First-principles data

crystal	space group	system	method	remark	result
NbO2F	P-1	-	r²SCAN	-	average partial charge on niobium by Bader partitioning 2.97 e; average partial charge on oxygen by Bader partitioning -1.12 e; average partial charge on fluorine by Bader partitioning -0.74 e
C12H7Br2N	P2_1	-	r²SCAN+rVV10	-	valence-band hole effective mass at an angle of 9° to c 5.8 m0; b-axis hole effective mass 9.7 m0; hole effective mass at 9° from the a* axis 20 m0
yttrium rhodium hydride YRhH6	R-3m	-	r²SCAN	-	density of states effective mass for electrons 2.4 m0; conduction-band effective DOS at 300 K 9.3e+19 cm⁻³; splitting between the lowest and second-lowest conduction bands 2.07 eV; effective hole mass 0.30 m0; hole density-of-states effective mass 0.55 m0; effective valence band density of states (300 K) 1e+19 cm⁻³
RbCH4	Pnma	-	r²SCAN+rVV10	-	avg. Bader vol. (Rb) 84.9 Å³; avg. Bader vol. (C) 13.0 Å³; avg. Bader vol. (H) 9.7 Å³
Mg-Ga compound Mg2Ga5	I4/mmm	-	r²SCAN	metallic, and in good metals electrons carry most of the heat	electronic part of the thermal conductivity at 300 K derived from the electrical resistivity via the W–F law 43 W/(m·K); B/G ratio 1.80; P-wave velocity V_P 4.66 km/s; transverse speed of sound 2.63 km/s; mean sound speed 2.93 km/s; T_D 329 K; theoretical minimum κ_L 0.79 W/(m·K)
ytterbium indium bromide YbInBr3	Cmcm	-	r²SCAN+rVV10	-	c-axis hole mass m_h,c 44 m0; m_h* (∥ a) 46 m0
vanadium manganese boride VMnB2	Pnma	-	r²SCAN	-	zz component of the V electric-field-gradient tensor in its principal axis system 4.57 ×10²¹ V/m²; asymmetry parameter of the electric field gradient at V 0.20; V quadrupolar coupling constant C_Q (absolute value) 5.74 MHz; maximum vanadium nuclear quadrupole resonance (NQR) frequency 1.22 MHz; zz component of the Mn electric-field-gradient tensor in its principal axis system 4.51 ×10²¹ V/m²; asymmetry parameter of the electric field gradient at Mn 0.41
lanthanum cobalt tin nitride LaCo2SnN	Cmcm	119Sn Mössbauer resonance	r²SCAN	-	Sn isomer shift relative to CaSnO3 or SnO2 1.64 mm/s; QS(Sn) 0.48 mm/s; zz component of the Sn electric-field-gradient tensor in its principal axis system -5.12 ×10²¹ V/m²; asymmetry parameter of the electric field gradient at Sn 0.89
Y2AgZnAs2O2	P-4m2	-	r²SCAN	-	Y 4d PDOS per atom integrated over occupied states 1.4; band center ε_4d − E_F of occupied Y states -4.27 eV; Ag 4d PDOS per atom integrated over occupied states 9.8; band center ε_4d − E_F of occupied Ag states -4.95 eV; Zn 3d PDOS per atom integrated over occupied states 10; band center ε_3d − E_F of occupied Zn states -7.28 eV
Y3MnAu5	R-3	-	r²SCAN	-	avg. Bader vol. (Y) 14.8 Å³; avg. Bader vol. (Mn) 12.8 Å³; avg. Bader vol. (Au) 26.5 Å³
cesium potassium silver oxide Cs2KAgO2	Pnnm	-	r²SCAN+rVV10	-	conduction-band effective mass 0.69 m0
Ba2Sr2La2Cu6O13	Fmm2	-	r²SCAN	-	nearest-neighbour Cu–O distance 1.79 Å; nearest-neighbour La–O distance 2.47 Å; nearest-neighbour Sr–O distance 2.62 Å; nearest-neighbour Ba–O distance 2.74 Å
NbP2Se6	P1	-	r²SCAN+rVV10	-	in-plane electron mass 1.6 m0; density of states effective mass for electrons 2.0 m0; conduction-band effective DOS at 300 K 7e+19 cm⁻³; separation between the lowest conduction band and the next one of the same spin 0.08 eV; E_CBM(opposite spin) − E_CBM 0.16 eV; effective hole mass 3.3 m0
Mn-Rh-Pt compound Mn3Rh3Pt2	Cmmm	-	r²SCAN + spin-orbit coupling	-	magnetic anisotropy constant K 5.20 MJ/m³; magnetocrystalline anisotropy (MCA) 1.2 meV per magnetic atom
Y3Mg3RhPtCu	P-6	-	r²SCAN	-	zz component of the Y electric-field-gradient tensor in its principal axis system 4.14 ×10²¹ V/m²; asymmetry parameter of the electric field gradient at Y 0.63; zz component of the Mg electric-field-gradient tensor in its principal axis system -0.40 ×10²¹ V/m²; asymmetry parameter of the electric field gradient at Mg 0.22; Mg quadrupolar coupling constant C_Q (absolute value) 1.92 MHz; maximum magnesium nuclear quadrupole resonance (NQR) frequency 0.571 MHz
CaAs2	Pnma	-	r²SCAN	-	average partial charge on calcium by Bader partitioning 1.41 e; average partial charge on arsenic by Bader partitioning -0.71 e